With MACE-MPA-0 (machine-learned potential), we obtain for Rh2O3(II)-type Ga2O3 (uniaxial strain ∥ [001]: +2%, transverse dimensions constant) an energy relative to the unstrained cell of 3.690 meV/atom and a uniaxial stress, positive in tension of 5.842 GPa.
Calculations on SnLa2MgO6 (space group R-3) with B3LYP yield a lowest optical phonon at the zone centre (negative if imaginary) of -29.42 cm⁻¹.
With HSE06, we obtain for HgCa2O3 (space group R-3m) (remark: doubtful: two programs disagree under PBEsol) a calculated band gap of 3.6 eV.
Calculations on TlSbF6 (space group R-3m) with PBEsol (remark: without LO-TO splitting) yield a top optical phonon of 605 cm-1.
With PET-OMat-S (machine-learned potential), we obtain for La2Ag2SiSn (space group P3m1) a lowest optical phonon at the zone centre (negative if imaginary) of 59.89 cm⁻¹.
Calculations on Au2Si (space group Fm-3m) with r2SCAN+rVV10 yield a density of states within about 0.2 eV of the Fermi level of 0.345 states/eV per atom and a mean Fermi velocity of 12.20 10⁵ m/s.
With r2SCAN+D3(BJ)-ATM, we obtain for GaFrO2 (space group I-42d) (-2.4% (001) biaxial strain) a calculated band gap of 3.7 eV.
With HISS, we obtain for CaF2-type NiSi2 (-2.25% (110) biaxial strain) a calculated band gap of 0.0 eV.